Computed values

At the r2SCAN level, a substitutional Ge impurity at the Pb site in monoclinic PbTi3O7 (P21/m, no. 11) (1 in 4) shows a lattice constant a of 6.586 Å, a lattice constant b of 3.781 Å, a lattice constant c of 10.76 Å, a mean distance from the doped site to its 5 nearest neighbours of 2.313 Å and a change in volume per atom of -0.997 %.
According to rev-vdW-DF2, LuOCl (C2/m) has a lattice constant a of 6.416 Å, a lattice constant b of 3.704 Å, a lattice constant c of 9.476 Å, a density of 6.855 g/cm³, a mean distance to the nearest neighbour of 2.390 Å and a mean distance from Lu to its 4 nearest neighbours of 2.222 Å.
According to r2SCAN, W substituting for Cd in CdSe (Fm-3m) (1 in 16) has a lattice constant a of 5.686 Å and a change in volume per atom of -0.268 %.
According to PBEsol, a (110) film of WRh (about 8 Å thick ({100} on the underlying cubic axes)) has a lattice constant a of 3.864 Å, a lattice constant b of 3.886 Å, a mean distance to the nearest neighbour of 2.623 Å and a height between the outermost atoms of 5.652 Å.
At the r2SCAN level, a substitutional N impurity at the S site (next to 4 Ge and 2 Sn) in monoclinic SnGe2STe2 (Pm, no. 6) (1 in 4) shows a lattice constant a of 7.454 Å, a lattice constant b of 4.042 Å, a lattice constant c of 11.09 Å, a mean distance from the doped site to its 6 nearest neighbours of 2.775 Å and a change in volume per atom of -2.542 %.
At the r2SCAN level, a substitutional Mg impurity at the Cr site (site 1 of 2) in rhombohedral ScVCr2O6 (R3, no. 146) (1 in 8) shows a lattice constant a of 5.074 Å, a lattice constant c of 13.75 Å, a mean distance from the doped site to its 6 nearest neighbours of 2.066 Å and a change in volume per atom of 0.151 %.
According to r2SCAN, orthorhombic ordered Sc3.5Ga1.5N (Cmmm, no. 65) has a lattice constant a of 4.382 Å, a lattice constant b of 21.98 Å and a lattice constant c of 4.284 Å.
At the r2SCAN level, δ-Pd2Al3 (P-3m1) shows a lattice constant a of 4.218 Å, a lattice constant c of 5.158 Å, a density of 6.137 g/cm³, a mean distance to the nearest neighbour of 2.531 Å and a shortest distance between two atoms of 2.522 Å. When it is measured, a = 4.227, c = 5.167 Å (δ) and the density is 6.132 g/cm³ (X-ray).